Simulation summary

| compound | space group | system | theory | energy of formation [eV] |
|---|---|---|---|---|
| Au3Pd | I4/mmm, tetragonal | neutral V(Pd), 32-atom cell, Au-rich | DFT (PBEsol) | 0.64 |